CO$_{2}$ (Pnma, #62), at 4 gigapascals by r²SCAN+D3(BJ) -> calculated VBM–CBM gap 7.59 eV
TaNbPt (P4/nmm, #129) by LAK -> cell volume per atom 17.9 Å³/atom